Simulation summary

crystal	space group	system	functional	remark	result
TmFe2O4 (10-17) surface	R-3m, no. 166	top layer O, then a half layer of Fe and O	r²SCAN	-	tensile surface stress τ averaged over in-plane directions 1.5 N/m
perovskite LaYO3	-	O vacancy (VO), Wyckoff 8d, x = 0.19, y = 0.57, z = 0.69	HSE	further charges may be stable	(−/2−) level relative to the valence band maximum 5.56 eV; (−/2−) level's depth below the conduction band minimum 0.77 eV